Cu2SiO6Se (space group P21/c, no. 14) by HSE06+D3 => calculated smallest direct gap 3.99 eV, D_calc 4.54 g/cc
YHfGe2N5 (space group Pnma) by r²SCAN => V/N 13.9 Å^3/atom
AlSn2Bi (space group Pmm2) by r²SCAN+rVV10 => V/N 26.6 Å^3/atom
V2TiO6 (space group Pnnm, no. 58) by r²SCAN+U => formation enthalpy -2.73 eV/atom
Pd5CoTi2 (space group Cmcm, no. 63) by r²SCAN => V/N 14.4 Å^3/atom
GaGe3N5 (space group P21) by r²SCAN => magnetic moment 0.00 μ_B/atom
potassium cyanide (space group C2/m, no. 12) by an optimally tuned hybrid (PBE-based) => calculated direct–fundamental bandgap difference (optimally tuned hybrid functional) 0.01 eV, tuned short-range Fock exchange fraction α 40.5 %, ⟨r²⟩ − ⟨r⟩² of the Wannier function used for tuning 4.73 Å²
CoV2Hf (space group P3m1, no. 156) by r²SCAN => D_calc 9.68 g/cc, ΔE vs. competing phases 109 meV/atom, atomization energy per atom 5.21 eV/atom, DOS(E_F) 0.98 per eV per atom
NbCr2C2 (space group P-3m1), double counting: fixed, bands: pbesol, kelvin: 600 by PBEsol+DMFT at 600 K with a fixed double counting, paramagnetic => DMFT-calculated electronic gap of the paramagnet 0.0 eV, DMFT mass renormalization 1.86, electronic specific heat coefficient γ per formula unit from dynamical mean-field theory 18.8 mJ/(mol K²), largest dynamically screened local magnetic moment along a single axis in the paramagnetic phase (DMFT) 0.85 μ_B, largest unscreened (instantaneous) local moment along one axis within DMFT 2.19 μ_B
BiLiS2 (space group Pnma, no. 62) by r²SCAN+rVV10 => V/N 21.7 Å^3/atom
Mo2Cu2O5 (space group Pmm2, no. 25) by r²SCAN => D_calc 5.75 g/cc, ΔE vs. competing phases 79 meV/atom, atomization energy per atom 5.26 eV/atom, DOS(E_F) 0.21 per eV per atom
VGa2O4 (space group Imma, no. 74) by r²SCAN+U => D_calc 5.78 g/cc, ΔE vs. competing phases 49 meV/atom, DOS(E_F) 0.04 per eV per atom
SnGeSiS6 (space group P21/c, no. 14) by r²SCAN+rVV10 => D_calc 3.24 g/cc, ΔE vs. competing phases 16 meV/atom, atomization energy per atom 3.96 eV/atom
Bi2Sb2Te3 (space group R-3m, no. 166), (10-17) facet by r²SCAN+rVV10 => E_vac − E_F 4.21 eV
InNaSe2 (space group I41/amd, no. 141) by r²SCAN+rVV10 => gravimetric O2 uptake in the first step 16.2 %
AgBI4 (space group Cmcm, no. 63) by r²SCAN => bulk modulus B 17 GPa
MgScCl4 (space group P-3m1) by HSE06 => calculated bandgap 0.81 eV
PtZnSi (space group F-43m) by r²SCAN => formation enthalpy -0.47 eV/atom
SbSI (space group Pnma), (101) surface by r²SCAN => surface energy 0.08 J/m^2
chalcopyrite BeSiN2 (space group I-42d) by derived from diffusion Monte Carlo on cohesion (with LDA's fixed nodes) and from the RPA on formation and cohesion (on r²SCAN's orbitals) => cohesive energy missed by the RPA 0.19 eV/atom
Nb4RuBa3O14F (space group P4bm, no. 100), (001) facet by r²SCAN => surface energy 0.78 J/m^2
ScBP2 (space group I-42d), (102) surface by r²SCAN => surface energy 0.66 J/m^2
AlB3N4 (space group P-43m) by r²SCAN => magnetic moment 0.00 μ_B/atom
TiHfSe3 (space group Pnma, no. 62) by r²SCAN+rVV10 => maximum local magnetic moment 0.92 μ_B, magnetic polarization J 0.00 T, magnitude of the spin polarisation P at the Fermi energy 0.00 %, FM stabilisation energy against the most favourable competing order -36 meV per magnetic atom